DFT results

SnCuMgLi (space group F-43m); LDA (remark: without LO-TO splitting); highest optical phonon frequency at Γ: 359 cm⁻¹
Cd3MgS4 (space group Pmm2); PBEsol (remark: without LO-TO splitting); highest optical phonon frequency at Γ: 339 cm⁻¹